Calculations on a Si atom (bonded to 3 C and N; Si-C 1.86 to 1.88 Å, Si-N 1.88 Å) of intact adsorbed SiMe3(NHSiMe3) on clean β-Si3N4(0001) surface (at a coverage of 0.67/nm²) with HSE06 ΔSCF on r2SCAN+rVV10 geometries (remark: its lab check passed, but had no case like this; the surface is metastable, as it has a lower form; at best metastable, as a reacted form is lower) yield a core-level Si 2p3/2 binding energy (from the vacuum level of the adsorbate-free surface, calibrated to one measured line) of 106.93 eV and a core-level Si 2p3/2 binding-energy shift (relative to the substrate's own line) of 0.12 eV.
Calculations on a Si atom (bonded to 2 H, and to 2 Ni and Si of the surface) of intact adsorbed SiH2 on bare NiSi(010), in the setting Pnma, whose b is the shortest axis (coverage 0.89 per nm²) with PBEsol ΔSCF on r2SCAN+rVV10 geometries (remark: its lab check passed, but had no case like this; the thin slab distorts; the surface is metastable, as it has a lower form; at best metastable, as a reacted form is lower; a bond of the surface opens) yield a core-level Si 2p3/2 binding energy (from the Fermi level, calibrated to one measured line) of 99.43 eV and a core-level Si 2p3/2 binding-energy shift (relative to the substrate's own line) of -0.34 eV.